* Ba2IrZnO6 [Fm-3m, no. 225]: r2SCAN (remark: not the ground state) magnetic moment 0.30 μ_B/atom
* Sr2CdI6 [P-31m, no. 162], at 1.5 GPa: HSE06+D3 calculated bandgap 3.22 eV
* IrCoAl2 [Fm-3m, no. 225]: r2SCAN theoretical density 10.16 g/cc, mean nearest-neighbour (NN) spacing 2.530 Å, a 5.843 Å, average of the 8 shortest interatomic distances from the Co site 2.530 Å
* TiMoS3Se [Cm, no. 8], on the lattice of TiZrS3Se: r2SCAN DOS within ~0.2 eV of E_F 0.303 states/eV per atom, spin polarisation in the vicinity of the Fermi level 98.91 %, largest single-site spin moment (m_max) 1.551 Bohr magnetons
* LaCdAsO [P4/nmm], on the lattice of LaZnAsO: HSE06 softest optical mode frequency at q = 0 (negative if unstable) 66.60 cm^-1
* Be2SSe [P-4m2], -1% biaxial strain in the (100) plane: PBEsol calculated bandgap 2.24 eV
* Cs2CaH2F2 [I4/mmm]: BEEF-vdW (remark: without LO-TO splitting) highest-frequency Γ mode without LO–TO splitting 860 cm^-1
* ScAl2 [P63/mmc, no. 194]: revTPSS mean atomic volume 17.8 A^3/atom
* Ba2V2Se2OF2 [I4/mmm, no. 139], +1.5% uniaxial strain along [100]: r2SCAN (remark: not the ground state; without LO-TO splitting) highest-frequency Γ mode without LO–TO splitting 367 cm^-1
* ScIrPtSn [I-4m2, no. 119]: OFR2 E_form -0.80 eV per atom
* ordered Ga0.25In0.75N [Pmn21, no. 31]: PBEsol softest optical mode frequency at q = 0 (negative if unstable) 84.41 cm^-1
* ZnGa2STe2Se [P1], +0.8% biaxial strain in the (100) plane: HSE06 calculated min. direct gap 1.838 eV